Simulation summary

Formula & System & Functional & Remark & Result \\
\hline
TiN(111):F (one F in each N site of the next layer to grow) & reaction MoOCl4 → MoCl4* + O* (in which further bonds part too), 0.93 nm² cell & RPBE//r2SCAN+rVV10 & r2SCAN+rVV10 missed its lab check on barriers; a structure isn't fully relaxed; includes a rearrangement of the surface; its electronic state is in doubt; other bonds change too; the path was followed in a higher electronic state; the saddle may be that of another motion & activation energy from the adsorbed state 0.53 eV \\
bare (110) face of molybdenum & reaction C2H5O* → C2H4O + H* at a full inhibitor layer of ethanol (bound by EtOH → C2H5O* + ½ H2; 5.9 per nm²), 1.54 nm² cell & r2SCAN+rVV10 & this method missed its lab check on layers' densities and losses; the initial surface has a lower form & kinetic barrier 0.56 eV; heat of reaction at the DFT energy level (ΔE), to adsorbed products -0.20 eV; ΔE$_{rxn}$ to the separated products 1.56 eV \\
bare (111) face of copper & reaction Mn(iPr-amd)2 → Mn(iPr-amd)* + iPr-amd* (Mn(iPr-amd)2 = bis(N,N'-diisopropylacetamidinato)manganese), 1.48 nm² cell & RPBE//r2SCAN+rVV10 & r2SCAN+rVV10 missed its lab check on barriers; crowded by its periodic images; from a constrained structure, not a true saddle; the adsorbed molecule has a nearly broken bond & activation energy from the adsorbed state 0.14 eV \\
a-HfO$_2$ slab with 6.7 surface OH per nm² & reaction C6H4N3* + H* → benzotriazole at a full inhibitor layer of benzotriazole (bound by benzotriazole + OH* → C6H4N3* + H2O; 4.2 per nm²), 1.19 nm² cell & ωB97M-V//r2SCAN+rVV10 & r2SCAN+rVV10 missed its lab check on layers' densities and losses; one patch of a glass that a learned potential made & kinetic barrier 0.53 eV; heat of reaction at the DFT energy level (ΔE), to adsorbed products 0.14 eV; ΔE$_{rxn}$ to the separated products 1.30 eV; desorption energy of the gaseous by-product 1.16 eV \\